Simulation summary

Crystal; Space group; System; Theory; Remark; Result
TaSeS; -; 2D slab; PBE; -; "nearest-neighbor distance averaged over all atoms 2.523 Å; thickness d from the bottommost to the topmost atom 3.484 Å; cell parameter a 5.888 Å; average Ta-site bond length (6 nearest neighbors) 2.549 Å"
YGaAl2N4; P-42m; +1.8% shear strain between [110] and [001]; PBEsol; -; "nearest-neighbor distance averaged over all atoms 1.966 Å; minimum distance from Al to its nearest neighbors 1.927 Å; distance from Al to its farthest first-shell neighbor 1.935 Å"
monoclinic W2GaCuO8; P2; -4.5% (001) biaxial strain, out-of-plane dimension fixed; PBE; -; "nearest-neighbor distance averaged over all atoms 1.872 Å; minimum distance from O to its nearest neighbors 1.811 Å; distance from O to its farthest first-shell neighbor 2.103 Å"
orthorhombic MoO3; Pna2_1; under +1.5% shear between [001] and [010]; LDA; -; "nearest-neighbor distance averaged over all atoms 1.770 Å; minimum distance from Mo to its nearest neighbors 1.743 Å; distance from Mo to its farthest first-shell neighbor 2.141 Å"
orthorhombic AuLa; Cmcm; under +6.75% shear between [100] and [001]; r2SCAN; -; "nearest-neighbor distance averaged over all atoms 3.071 Å; minimum distance from Au to its nearest neighbors 3.071 Å; distance from Au to its farthest first-shell neighbor 3.275 Å"
orthorhombic Nb8C3N5; Amm2; +2.25% [010] uniaxial strain, lateral dimensions fixed; PBEsol; -; "nearest-neighbor distance averaged over all atoms 2.239 Å; minimum distance from Nb to its nearest neighbors 2.235 Å; distance from Nb to its farthest first-shell neighbor 2.278 Å"
YTiFe4; F-43m; on the lattice of YHfFe4; PBEsol; doubtful; "nearest-neighbor distance averaged over all atoms 2.619 Å; average Ti-site bond length (16 nearest neighbors) 2.945 Å"
MgZnO2; P-4m2; -2.4% biaxial strain in the (110) plane, other dimensions held; PBE; -; "nearest-neighbor distance averaged over all atoms 1.960 Å; minimum distance from Zn to its nearest neighbors 1.976 Å; distance from Zn to its farthest first-shell neighbor 1.976 Å"